Simulation summary

With RPBE ΔSCF on r²SCAN+rVV10 geometries, we obtain for a surface Ta atom (bonded to 5 N, and to C of the adsorbate; 0.4 Å below the adsorbate-free surface's top heavy atom; one of 2 alike) beside intact adsorbed W(CO)6 on bare cubic TaN(100), distorted (coverage 0.65 per nm²) (remark: its lab check passed, but had no case like this; the thin slab distorts; the surface is metastable, as it has a lower form; a lower magnetic state wasn't used; the slab is probably too thin, so it may be 0.4 eV off) a core-level Ta 4f7/2 binding-energy shift (relative to the substrate's own line) of -0.50 eV.